Q: What does DFT-r2SCAN give for Ba2Sr [Cm]?
A: The plasma frequency is 1.34 eV, the rms Fermi velocity is 3.41 ×10⁵ m/s, the resistivity times mean free path is 101 ×10⁻¹⁶ Ω m², the lowest plasma frequency is 1.06 eV, the highest plasma frequency is 1.74 eV and the resistivity times mean free path along best axis is 63.8 ×10⁻¹⁶ Ω m².

Q: What does DFT-r2SCAN give for GdLuV2O8 [I-4m2]?
A: The formation energy is -3.2 eV per atom.

Task: estimate the r2SCAN+rVV10 result for C16H16Se4 [P21/c, No. 14].
Answer: electrons per atom (filled shells, C 2p) 3.2, electrons per atom (filled shells, H 1s) 0.7, band centre from the valence band top (filled shells, H 1s) -5.95 eV, electrons per atom (filled shells, Se 4p) 3.9 and band centre from the valence band top (filled shells, Se 4p) -3.60 eV

Task: estimate the DFT-r2SCAN result for ScZrIr2Ga4 [Amm2, No. 38].
Answer: field gradient Vzz (Sc) -3.66 ×10²¹ V/m², field gradient's asymmetry (Sc) 0.69, quadrupole coupling size (Sc) 19.5 MHz, highest NQR line (Sc) 3.97 MHz, field gradient Vzz (Zr) -8.88 ×10²¹ V/m² and field gradient's asymmetry (Zr) 0.65

Task: estimate the DFT-r2SCAN result for Ta5Ge3 [I4/mcm].
Answer: colour CIELAB (L*) 76, colour CIELAB (a*) -1, colour CIELAB (b*) 4 and colour CIELAB (C*) 4

Q: What does DFT-r2SCAN give for Pt2Ag3Au4 [C2/m]?
A: The electrons per atom (filled shells, Pt 5d) is 9.2, the band centre from the Fermi level (filled shells, Pt 5d) is -2.38 eV, the electrons per atom (filled shells, Ag 4d) is 9.8, the band centre from the Fermi level (filled shells, Ag 4d) is -4.45 eV, the electrons per atom (filled shells, Au 5d) is 9.8 and the band centre from the Fermi level (filled shells, Au 5d) is -4.21 eV.

Q: What does DFT-r2SCAN give for Ba2Pt4AgSn3 [P-4m2, No. 115]?
A: The states at the Fermi level is 0.49 per eV per atom.

Task: estimate the DFT-r2SCAN result for La2Cu4ZnAl3 [P-4m2].
Answer: resistivity times mean free path along worst axis 19.2 ×10⁻¹⁶ Ω m²

Task: estimate the DFT-r2SCAN result for Cs7Au4F [C2/m, No. 12].
Answer: states at the Fermi level 0.52 per eV per atom

Task: estimate the DFT-r2SCAN result for MnFe2SnN [P4/mmm, No. 123].
Answer: magnetisation 0.32 T and spin polarisation at Fermi level -34 %

Q: What does r2SCAN+rVV10 give for K3Tl4I8 [C2/m, No. 12]?
A: The net magnetic moment is 0.0 μB per atom.

Q: What does r2SCAN+rVV10 shifted to the HSE06 gap give for C8H32N4O16P4 [P-1, No. 2]?
A: The refractive index at long wavelengths is 1.54, the electronic permittivity is 2.38, the refractive index at 589 nm is 1.55, the birefringence at long wavelengths is 0.013, the birefringence at 589 nm is 0.013 and the Abbe number is 83.

Q: What does r2SCAN with spin–orbit coupling give for Cs2CrAs2 [Ibam, No. 72]?
A: The magnetic anisotropy constant is 0.11 MJ/m³, the magnetic anisotropy energy is 0.12 meV per magnetic atom and the spin magnetisation is 0.13 T.

Task: estimate the DFT-r2SCAN result for Hf4Nb2Ga3C3 [C2/c, No. 15].
Answer: electrons per atom (filled shells, Hf 5d) 2.9, band centre from the Fermi level (filled shells, Hf 5d) -3.00 eV, electrons per atom (filled shells, Nb 4d) 4.0, band centre from the Fermi level (filled shells, Nb 4d) -2.99 eV, electrons per atom (filled shells, Ga 4s) 1.2 and band centre from the Fermi level (filled shells, Ga 4s) -6.19 eV

Task: estimate the r2SCAN+U+rVV10 result for MnZrI6 [P-31c, No. 163].
Answer: largest spin moment within a sphere 4.61 μB

Task: estimate the DFT-r2SCAN result for Sr2Al3Si [Pmm2, No. 25].
Answer: mean Bader basin volume (Sr) 21.1 Å³, mean Bader basin volume (Al) 25.7 Å³ and mean Bader basin volume (Si) 40.6 Å³

Task: estimate the DFT-r2SCAN result for Ti3VS4 [P2/m, No. 10].
Answer: magnetisation 0.085 T and spin polarisation at Fermi level -6 %

Task: estimate the DFT-r2SCAN result for Y2NiRh [P21/m, No. 11] (remark: metallic, and in good metals electrons carry most of the heat).
Answer: bulk over shear modulus 3.01, longitudinal sound speed 4.36 km/s, transverse sound speed 2.09 km/s, mean sound speed 2.35 km/s, Debye temperature 255 K and minimum lattice thermal conductivity 0.63 W/(m K)

Q: What does DFT-r2SCAN give for LiTh2Ir4Si3 [P-4m2, No. 115]?
A: The interband ε2 (3 eV) is 19 and the interband ε2 (5 eV) is 9.7.

Q: What does DFT-r2SCAN give for Ba3Cu2Sc2O5S2 [I4/mmm]?
A: The electron mass (in the ab plane) is 0.37 m_e and the electron mass (along c) is 1.5 m_e.

Task: estimate the DFT-r2SCAN result for Ba4AgIn3 [P4/mmm, No. 123].
Answer: elastic constant (C11) 37.1 GPa, elastic constant (C12) 16.7 GPa, elastic constant (C13) 16.8 GPa, elastic constant (C33) 33.4 GPa, elastic constant (C44) 17.0 GPa and elastic constant (C66) 22.0 GPa

Task: estimate the r2SCAN+rVV10 result for Cs4SnBr6 [R-3c, No. 167].
Answer: energy above hull 0.0 meV/atom, cohesive energy 3.15 eV/atom, density 4.11 g/cm³ and formation energy with spin-orbit coupling -1.737 eV/atom

Q: What does DFT-r2SCAN give for Cu2ZnHfS4 [I-42m]?
A: The field gradient Vzz (S) is -2.78 ×10²¹ V/m², the field gradient's asymmetry (S) is 0.99, the quadrupole coupling size (S) is 4.67 MHz and the highest NQR line (S) is 2.69 MHz.

Q: What does DFT-r2SCAN give for Zr2Ni2Rh [P4/mbm, No. 127]?
A: The nearest neighbours (Ni–Ni) is 2.38 Å, the nearest neighbours (Zr–Ni) is 2.53 Å and the nearest neighbours (Ni–Rh) is 2.74 Å.